At the r2SCANh level, MoO(P2O7) [P1] shows a formation energy of -2.16 eV atom⁻¹.

At the r2SCAN+U level, rhombohedral HfFe3Sr4O12 [R-3] shows a formation energy of -2.59 eV atom⁻¹.

At the r2SCAN meta-GGA level, cubic PtZrLuLi [F-43m] shows a formation energy of -0.59 eV atom⁻¹.

At the r2SCAN meta-GGA level, K2LiVO4 [C2/m] shows a formation energy of -2.45 eV atom⁻¹.

At the r2SCAN+rVV10 level, PtRhTe2I2 [C2/m] shows a formation energy of -0.35 eV atom⁻¹.

At the r2SCAN meta-GGA level, monoclinic ReZrSr2O6 [P2_1/c] shows a formation energy of -2.95 eV atom⁻¹.

At the r2SCAN meta-GGA level, tetragonal BaKTe4 [P4/nbm] shows a formation energy of -1.04 eV atom⁻¹.

According to r2SCAN meta-GGA, rhombohedral Mn2Na7Cl8F3 [R-3m] has a formation energy of -2.19 eV atom⁻¹.

At the HSE06 hybrid DFT level, orthorhombic Pt3CdO6 [Cmmm] shows a formation energy of -0.70 eV atom⁻¹.

At the GGA-PBE level, orthorhombic Ir2Ta5B12 [Immm] (non-spin-polarized) shows a formation energy of -0.55 eV atom⁻¹.

At the r2SCAN meta-GGA level, monoclinic CoCa4O5 [P2_1/m] shows a formation energy of -2.76 eV atom⁻¹.

According to r2SCAN+rVV10, rhombohedral LaTl3Te3 [R3c] has a formation energy of -0.87 eV atom⁻¹.

According to r2SCAN+rVV10, tetragonal GaAuTe2 [I-42d] has a formation energy of -0.22 eV atom⁻¹.

According to r2SCAN+rVV10, rhombohedral Au5Mg2Gd3 [R-3m] has a formation energy of -0.76 eV atom⁻¹.

At the r2SCAN meta-GGA level, Aurivillius-phase Ta2Bi2BaO9 [I4/mmm] shows a formation energy of -2.56 eV atom⁻¹.

At the r2SCAN meta-GGA level, Fe7C3 [P63mc] shows a formation energy of 0.20 eV atom⁻¹.

At the r2SCAN meta-GGA level, orthorhombic ScCu2LuS4 [Pmc2_1] shows a formation energy of -1.52 eV atom⁻¹.

At the HSE06 hybrid DFT level, defect chalcopyrite CdGa2Se4 [I-4] shows a formation energy of -0.75 eV atom⁻¹.

According to r2SCAN meta-GGA, cubic Ir2CoFe [Fm-3m] has a formation energy of 0.01 eV atom⁻¹.

At the r2SCAN+U level, monoclinic Fe2NiNa2O5 [P2_1/m] shows a formation energy of -1.68 eV atom⁻¹.

At the r2SCAN+U+rVV10 level, LiFeMoI6 [P312] shows a formation energy of -0.67 eV atom⁻¹.

At the GGA-PBE level, hexagonal CoGd6Te2 [P-62m] shows a formation energy of -0.69 eV atom⁻¹.

According to r2SCANh, tetragonal Ga2ZnGeN4 [I-42m] has a formation energy of -0.51 eV atom⁻¹.

According to r2SCAN+rVV10, NbTe2 [R-3m] has a formation energy of -0.51 eV atom⁻¹.

At the r2SCAN meta-GGA level, tetragonal TaLi5O5 [I-4] shows a formation energy of -2.48 eV atom⁻¹.

At the r2SCAN meta-GGA level, Pb2CuF6 [Cmce] shows a formation energy of -2.33 eV atom⁻¹.

According to r2SCAN meta-GGA, LaGdO3 [Pnma] has a formation energy of -3.67 eV atom⁻¹.

According to r2SCAN+rVV10, RbAu2Br6Cl [Cc] has a formation energy of -0.60 eV atom⁻¹.

At the r2SCAN meta-GGA level, trigonal Fe3MnSi2 [P-3m1] shows a formation energy of -0.23 eV atom⁻¹.

According to r2SCAN meta-GGA, KCuMnF6 [P2/m] has a formation energy of -2.58 eV atom⁻¹.

At the r2SCANh level, CuBS2 [C222] shows a formation energy of -0.45 eV atom⁻¹.

According to r2SCAN meta-GGA, tetragonal BaNaAs [P4/nmm] has a formation energy of -1.05 eV atom⁻¹.